Simulation summary

compound  case  functional  remark  log10 of the site-normalized net reaction rate in s⁻¹ at 150 °C, with competing channels neglected  log10 of the site-normalized net reaction rate in s⁻¹ at 250 °C, with competing channels neglected  log10 of the site-normalized net reaction rate in s⁻¹ at 350 °C, with competing channels neglected  log10 of the site-normalized net reaction rate in s⁻¹ at 450 °C, with competing channels neglected
a-Al2O3 slab with 7.2 surface OH per nm²  reaction O-H* + Hf(MeCp)2Me(OMe) → O-Hf(MeCp)2(OMe)* + CH4 (Hf(MeCp)2Me(OMe) = methoxo(methyl)bis(methylcyclopentadienyl)hafnium), surface cell area 2.22 nm², p = 10 Pa  transition-state theory on rev-vdW-DF2//r2SCAN+rVV10  this method missed its lab check on sticking probabilities; includes a rearrangement of the surface; one patch of a glass that a learned potential made; the slab has a lower form  0.8  -0.4  -1.2  -1.8